Crystal; Space group; System; Theory; Remark; Result
Ba2InGa3O8; R-3m; -; MACE-MPA-0 (machine-learned potential); -; highest zone-center phonon frequency of the computed cell 616.3 1/cm
Br5ClCs2LaNa; I4mm, #107; -; SevenNet-l3i5+D3(BJ) (machine-learned potential); -; highest zone-center phonon frequency of the computed cell 245.9 1/cm
BaMg2Ti2O7; Cmm2; -; SevenNet-l3i5 (machine-learned potential); -; highest zone-center phonon frequency of the computed cell 736.9 1/cm
Ac4CdO8Zn; Cmmm, #65; -; MACE-MPA-0 (machine-learned potential); -; highest zone-center phonon frequency of the computed cell 664.0 1/cm
Ge8Pd5Pt; P2/m, #10; -; MACE-MPA-0 (machine-learned potential); -; "highest zone-center phonon frequency of the computed cell 217.0 1/cm; energy of mixing ΔE_mix (reference states: Pt3Ge4 and Pd3Ge4, both in space group R-3m) -0.004 meV/atom"
W2Al3Ge; Amm2; -; PET-OMAD-S (machine-learned potential); -; highest zone-center phonon frequency of the computed cell 347.7 1/cm
Li7Mg5Ni4Ag2; Cm; -; MACE-MPA-0 (machine-learned potential); -; "highest zone-center phonon frequency of the computed cell 396.4 1/cm; energy of mixing ΔE_mix (reference states: Mg6Ni2Ag and Li6Ni2Ag, both in space group P-3m1) -17.86 meV/atom"
F2Fr2H2Ni; Fmmm, #69; -; PET-MAD-S 1.6 (machine-learned potential); doubtful: it relaxed to a cell whose proportions differ from the given one's by over 8%; "highest zone-center phonon frequency of the computed cell 1785 1/cm; energy of mixing ΔE_mix (reference states: Fr2NiH4 and Fr2NiF4, both in space group I4/mmm) 8.383 meV/atom"
Al3As4S16Sc; I-4, #82; -; PET-OMat-S (machine-learned potential); -; highest zone-center phonon frequency of the computed cell 457.0 1/cm
Sn3TeSeS4; -; sheet; MACE-MPA-0 (machine-learned potential); -; "highest zone-center phonon frequency of the computed cell 280.8 1/cm; alloy formation energy referenced to the corresponding Sn3Se2S4 and Sn3Te2S4 sheets 0.487 meV/atom"
Co4Ge3SiV2; Amm2, #38; -; PET-OMat-S (machine-learned potential); -; "highest zone-center phonon frequency of the computed cell 476.1 1/cm; energy of mixing ΔE_mix (reference states: Co2VSi2 and Co2VGe2, both in space group I4/mmm) 1.367 meV/atom"
Fe5Ga3N; I4mm, #107; -; SevenNet-0 (machine-learned potential); -; highest zone-center phonon frequency of the computed cell 441.8 1/cm
CsKAs3; Fmmm; -; PBEsol; -; highest zone-center phonon frequency of the computed cell 283.6 1/cm
Al3In2N8Y3; P2/m, #10; -; r2SCAN; -; highest zone-center phonon frequency of the computed cell 727.6 1/cm
Au2Co3Cu2Sc2; Fmm2, #42; -; MACE-MPA-0 (machine-learned potential); -; highest zone-center phonon frequency of the computed cell 231.7 1/cm
Ba2CuAg3O4; C2/m; -; SevenNet-0 (machine-learned potential); -; "highest zone-center phonon frequency of the computed cell 538.4 1/cm; energy of mixing ΔE_mix (reference states: BaAg2O2 and BaCu2O2, both in space group I41/amd) 2.642 meV/atom"